formula & symmetry & method & average volume per atom [A^3/atom] \\
\hline
Ca$_4$PNbS$_8$ & C2/m, No. 12 & DFT-PBE & 22.8 \\
K$_2$TlGaBr$_6$ & Fm-3m, No. 225 & DFT-PBEsol & 34.4 \\
GaAlP$_2$ & P-4m2, No. 115 & PBE+D3(BJ) & 20.2 \\
GeSi$_2$O$_6$ & C222, No. 21 & DFT-PBE & 14.9 \\